NiSi(010) (clean surface, Pnma indexing, b = shortest axis), F atom (in C4F5; bonded to C; F-C 1.40 Å) of reacted hexafluorobutadiene (split into C4F5 (on Ni and Si) and F (on Si)), coverage 0.89 per nm² by PBEsol ΔSCF on r²SCAN+rVV10 geometries (remark: its lab check passed, but had no case like this; the thin slab distorts; the surface is metastable, as it has a lower form; other products may be lower) → F 1s BE (vs. EF, one-point calibration to experiment) 685.07 eV
single N atom adsorbed on clean TiN(111) with Ti as the outermost layer by r²SCAN+rVV10 (remark: not checked against measurements; the program warned about an electronic state; the slab's magnetism may be an artefact) → Ead, free-atom reference (negative for exothermic adsorption) -7.650 eV
hcp elemental ruthenium in P63/mmc, chromium–vacancy pair, in the lowest form on its migration path by RPBE → on-site magnetic moment of the solute 0.0 μB, defect-induced change in total magnetic moment 0.0 μB
gaseous HfMe⁻, triplet, anion of: methylhafnium by ωB97X-D3(BJ) (remark: more diffuse functions might bind the anion more; the ion is at best metastable) → distance between Hf and C 2.250 Å
TiCl4 on clean β-Ga2O3(010), coverage 0.73 per nm², intact by rev-vdW-DF2//r²SCAN+rVV10 (remark: not checked against measurements; partly dissociated, with a bond stretched by over 18%; the surface is metastable, as it has a lower form; a bond of the surface opens) → adsorption energy, defined as E(adsorbate/surface) − E(surface) − E(free adsorbate) -2.91 eV
gas-phase ion-pair formation e⁻ + Al(allyl)3 → Al(allyl)2⁺ + allyl⁻ + e⁻ by B2GP-PLYP-D3(BJ)//ωB97X-D3(BJ) (remark: not checked against measurements) → thermochemical threshold at 0 K 8.10 eV
OH/NH-terminated β-Si3N4(0001) (6.0 and 6.0 nm⁻², respectively), ordered monolayer of the silanetriol C11H26O3Si (O-H* + R-Si(OH)3 → O-Si(OH)2R* + H2O, R = undecyl), 4 molecules per nm², 2 per cell by BEEF-vdW on rev-vdW-DF2 geometries (remark: not checked against measurements; the silanes aren't cross-linked) → grafting energy per molecule from the vapour onto the ungrafted surface (favourable when negative) -0.82 eV
Rh_6 cluster on low-cristobalite SiO2(101) with 4.9 single silanol groups per square nanometre, lowest form found, unreacted with the surface by HSE06+D3(BJ)//r²SCAN+rVV10 (remark: the same calculation in r2SCAN+rVV10 missed its lab check; may include a change of the surface itself; rests on an intact structure that is metastable against reacting with the surface) → E_frag (4 + 2 atoms, fragments adsorbed) 3.62 eV
amorphous HfO2 with 6.7 OH/nm², reaction OH* + Hacac → acac* + H2O (Hacac = acetylacetone (enol)), 1.19 nm² cell, gas at 10 Pa by transition-state theory on ωB97M-V//r²SCAN+rVV10 (remark: r2SCAN+rVV10 missed its lab check on sticking probabilities; one patch of a glass that a learned potential made) → log10 of the net turnover frequency in s⁻¹ at 150 °C, neglecting competing reactions 4.4, log10 of the net turnover frequency in s⁻¹ at 250 °C, neglecting competing reactions 4.4, log10 of the net turnover frequency in s⁻¹ at 350 °C, neglecting competing reactions 4.3, log10 of the net turnover frequency in s⁻¹ at 450 °C, neglecting competing reactions 4.3
Sc5Cl8 (pentascandium octachloride) in C2/m by r²SCAN+rVV10//rev-vdW-DF2 (remark: has imaginary modes; open d shells are described poorly without a U; only collinear orders in a small cell were searched) → total magnetic moment per formula unit 0.43 μB, largest atomic magnetic moment 0.36 μB
reaction dmap* → CH3N(CH3)CH2C(CH3)O* + H* on Al/Ni-terminated NiAl(110), dmap: 1-dimethylamino-2-propoxide by RPBE//rev-vdW-DF2 → intrinsic activation energy of the surface step, from the adsorbed reactant 1.30 eV
AlN (aluminium nitride) in P63mc, wurtzite structure, in shear on (0001) along [1-100], other stresses relaxed by DFT-r2SCAN → length of the most stretched Al–N bond at 17.5% shear strain 1.941 Å, length of the most stretched Al–N bond at 21% shear strain 1.953 Å, length of the most stretched Al–N bond at 24.5% shear strain 1.964 Å, length of the most stretched Al–N bond at 28% shear strain 1.968 Å, length of the most stretched Al–N bond at 31.5% shear strain 1.968 Å, length of the most stretched Al–N bond at 35% shear strain 1.948 Å
rutile TiO2, (001) film at -0.5% biaxial strain, space group P42/mnm by r²SCAN+rVV10 (remark: not checked against measurements) → fraction of O character at the top of the valence band 0.98, Ti character of the CBM 0.97
free-standing GaSe monolayer with Te at the Se site by DFT-HSE06 (remark: such sites, shapes and spins missed their lab check) → net spin magnetic moment (q = +1) 1 μB, d(Te–Ga) to the nearest neighbour at q = +1 2.63 Å, Bader net charge on tellurium in charge state +1 -0.49 e, net spin magnetic moment (q = 0) 0.0 μB, d(Te–Ga) to the nearest neighbour at q = 0 2.64 Å, Bader net charge on tellurium in charge state 0 -0.52 e
clean Ag(100) surface after uptake of 18.1 Cl atoms/nm², removal of one surface atom as Ag(g), 1.33 nm² cell by r²SCAN+rVV10 (remark: not checked against measurements; a rebuilt layer, which a real surface needn't reach; an upper bound) → removal energy at the easiest site found, with any ligands taken from the surface 4.20 eV
gaseous Hf(OiPr)2⁻, doublet, anion of: diisopropoxohafnium by ωB97X-D3(BJ) → central atom–ligand distance d(Hf–O) 1.983 Å, ∠O–Hf–O 178 degrees